Simulation summary

- Sr2Zn2O2SeS in P3m1, #156: DFT-r2SCAN mean Bader basin volume (Sr) 18.1 Å³, mean Bader basin volume (Zn) 13.4 Å³, mean Bader basin volume (O) 17.7 Å³, mean Bader basin volume (Se) 31.9 Å³, mean Bader basin volume (S) 28.9 Å³
- TiCoIrZn in F-43m, #216: DFT-r2SCAN mean Bader basin volume (Ti) 8.8 Å³, mean Bader basin volume (Co) 12.8 Å³, mean Bader basin volume (Ir) 20.6 Å³, mean Bader basin volume (Zn) 10.9 Å³
- Ca5PtGa2 in I4/mcm, #140: DFT-r2SCAN mean Bader basin volume (Ca) 17.0 Å³, mean Bader basin volume (Pt) 56.1 Å³, mean Bader basin volume (Ga) 38.4 Å³
- Rb2BiPaO6 in Fm-3m: DFT-r2SCAN mean Bader basin volume (Rb) 21.7 Å³, mean Bader basin volume (Bi) 12.8 Å³, mean Bader basin volume (Pa) 15.4 Å³, mean Bader basin volume (O) 14.5 Å³
- Ba2CdPaS5 in Cmc21, #36: r2SCAN+rVV10 mean Bader basin volume (Ba) 26.2 Å³, mean Bader basin volume (Cd) 19.3 Å³, mean Bader basin volume (Pa) 20.5 Å³, mean Bader basin volume (S) 29.9 Å³
- Y3Pd2 in R-3, #148: DFT-r2SCAN mean Bader basin volume (Y) 19.3 Å³, mean Bader basin volume (Pd) 32.2 Å³
- Ba5AuP2O in Cmc21: r2SCAN+rVV10 mean Bader basin volume (Ba) 28.2 Å³, mean Bader basin volume (Au) 39.6 Å³, mean Bader basin volume (P) 39.3 Å³, mean Bader basin volume (O) 16.5 Å³
- SrRh6Sn3Si in P-6m2, #187: DFT-r2SCAN mean Bader basin volume (Sr) 17.4 Å³, mean Bader basin volume (Rh) 18.2 Å³, mean Bader basin volume (Sn) 18.5 Å³, mean Bader basin volume (Si) 9.8 Å³
- VHCl4 in C2/c, #15: r2SCAN+U+rVV10 mean Bader basin volume (V) 9.3 Å³, mean Bader basin volume (H) 2.7 Å³, mean Bader basin volume (Cl) 28.3 Å³
- NbS3 (niobium trisulfide) in P21/c, #14: r2SCAN+rVV10 mean Bader basin volume (Nb) 12.2 Å³, mean Bader basin volume (S) 21.6 Å³
- CuAu3ZnGa in P21/m, #11: DFT-r2SCAN mean Bader basin volume (Cu) 12.0 Å³, mean Bader basin volume (Au) 19.5 Å³, mean Bader basin volume (Zn) 11.6 Å³, mean Bader basin volume (Ga) 12.6 Å³
- Rh2Zn2B in P4/mbm, #127: DFT-r2SCAN mean Bader basin volume (Rh) 15.9 Å³, mean Bader basin volume (Zn) 12.1 Å³, mean Bader basin volume (B) 8.8 Å³